Calculated properties

Crystal & Space group & Functional & Result \\
\hline
CoFe$_{3}$NiPd & Cm & PET-OMat-S (machine-learned potential) & lowest ω$_{opt}$(Γ) (< 0 if imaginary) 119.6 cm⁻¹ \\
W2Mo2S7Se & Pm & PBE+D3(BJ) & lowest ω$_{opt}$(Γ) (< 0 if imaginary) 81.14 cm⁻¹ \\
Ga$_{2}$InO$_{6}$Sc & P$\bar{3}$m1 & DFT-PBEsol & lowest ω$_{opt}$(Γ) (< 0 if imaginary) 95.32 cm⁻¹; average electronic part of the relative permittivity 4.501 \\
Co$_{2}$Fe$_{3}$Ni & P4/mmm & EAM (force field) & lowest ω$_{opt}$(Γ) (< 0 if imaginary) 141.4 cm⁻¹ \\
FeNiSi$_{2}$ & P2$_{1}$ & PET-OMat-S (machine-learned potential) & lowest ω$_{opt}$(Γ) (< 0 if imaginary) 173.1 cm⁻¹ \\
As$_{2}$SSe$_{2}$ & Cm & PBE+D3(BJ) & lowest ω$_{opt}$(Γ) (< 0 if imaginary) 55.25 cm⁻¹ \\
MoN$_{4}$Nb$_{2}$Ti & P$\bar{6}$m2 & PET-MAD-S 1.6 (machine-learned potential) & lowest ω$_{opt}$(Γ) (< 0 if imaginary) 119.2 cm⁻¹ \\
BrCl$_{3}$Li$_{4}$ & C2/m & PET-OMat-S (machine-learned potential) & lowest ω$_{opt}$(Γ) (< 0 if imaginary) 84.64 cm⁻¹ \\